Formula; System; Functional; Remark; Vertical level above valence band of GaN (charge +3 to +2) [eV]; Relaxation energy after the vertical transition (charge +3 to +2) [eV]; Vertical level above valence band of GaN (charge +2 to +3) [eV]; Relaxation energy after the vertical transition (charge +2 to +3) [eV]; Mass-weighted displacement ΔQ between the charge states (+3/+2) [amu^½ Å]
N vacancy close to the GaN(0001)/Al2O3 interface; 4.1 Å into the GaN from interface 1, the Ga face, (0001), of GaN against Al2O3, at a site bonded to 4 Ga; HSE06 hybrid DFT; "one site in one model; a metastable level; this method missed its lab check"; 1.49; 0.97; -0.39; 0.92; 4.0